Computed values

r²SCAN with spin-orbit coupling run on LaRhGe3 [I4mm] finished: average spin splitting at the Fermi level (r2SCAN) = 39 meV